- barium aluminum tantalate (Ba$_2$AlTaO$_6$) (Fm$\bar{3}$m): r2SCAN meta-GGA atomic volume 13 Å³/atom
- Zn$_3$CuTe$_4$ (P$\bar{4}$3m): HISS D(E) averaged from about 0.4 eV below to about 0.4 eV above E$_F$ 0.381 states/eV per atom
- Cu$_4$AuZr (F$\bar{4}$3m): DFT (PBEsol) D(E) averaged from about 0.2 eV below to about 0.2 eV above E$_F$ 0.560 states/eV per atom, free-carrier plasma energy averaged over all directions 4.122 eV, product of resistivity and electron mean free path, averaged over directions 10.83 10⁻¹⁶ Ω m²
- InZnTi$_4$O$_2$ (P$\bar{6}$m2), biaxial ε$_∥$ = -1.2%, (10$\bar{1}$0) plane: HISS calculated energy gap 0.0 eV
- Al$_2$In$_2$PSbAs$_2$ (Pm): DFT (PBEsol) (remark: doubtful) static dielectric constant 16
- MgZr3N (Pmmm), at 8 GPa: DFT (PBEsol) D(E) averaged from about 0.2 eV below to about 0.2 eV above E$_F$ 0.605 states/eV per atom
- ZnAuLa$_2$Si$_2$ (P$\bar{6}$m2): DFT (PBEsol) bulk resistivity × MFP, c direction 61.14 10⁻¹⁶ Ω m², ν$_H$ 0.283, longitudinal sound velocity v$_l$ (polycrystalline) 4.496 km s⁻¹, v$_t$ (polycrystal) 2.475 km s⁻¹, elastic-constant Debye temperature T$_D$ 291.5 K
- Cu$_3$La$_2$Si (Pmm2): r2SCAN meta-GGA (remark: without LO-TO splitting) highest Γ-point phonon frequency 321 cm⁻¹